With PBEsol, we obtain for the (001) surface of NiFe (Pmma) (8.6 Å film) a work function of 4.6 eV.
With RPBE, we obtain for a two-dimensional crystal of Fe₂AsPTe₆ (remark: doubtful) a work function of 4.6 eV.
With PBE, we obtain for a (101)-oriented surface of Ru₂BaP₂ (I4/mmm, #139) (slab thickness = 11.4 Å) a work function of 4.2 eV.
With PBE+D3(BJ), we obtain for a two-dimensional crystal of WNbS₄ (Pm, #6) (2-layer-thick film) a work function of 5.9 eV.
When the (100) surface of Sn (I41/amd) is measured, the work function is 4.4 eV ((100) face). With r2SCAN, we obtain for the (100) surface of β-Sn (I41/amd) (14.8 Å film) a work function of 4.2 eV.
In experiments on In (I4/mmm), the work function is 4.09 eV (polycrystal, photoelectric effect). With PBEsol, we obtain for the (111) surface of In (Im-3m) (10.7 Å film) a work function of 3.8 eV.
Calculations on a (001)-oriented surface of AgO₄I (I4₁/a, #88) (slab thickness = 5.8 Å) with LDA (remark: doubtful: this method may have relaxed the cell to another structure than the given one) yield a work function of 6.8 eV.
Calculations on a (001)-oriented slab of Cu (copper) (about 11 Å thick, with palladium in place of the outermost copper) with optB86b-vdW yield a work function of 5.4 eV.
Experimentally, WSi2 (I4/mmm) has a work function of 4.7 eV (300 K). With PBEsol, we obtain for a (110)-oriented surface of tetragonal tungsten disilicide (I4/mmm, #139) (slab thickness = 4.6 Å) a work function of 4.5 eV.
Calculations on the (010) surface of WTiO4 (Cmmm) (3.4 Å film) with PBEsol yield a work function of 4.7 eV.
With r2SCAN, we obtain for a (010)-oriented surface of Pd₂GeSi (Pmc2₁, #26) (slab thickness = 18.8 Å) a work function of 4.3 eV.
Calculations on a (100)-oriented surface of Ru₅Nb₄Ta (C2/m, #12) (slab thickness = 13.2 Å) with r2SCAN yield a work function of 3.9 eV.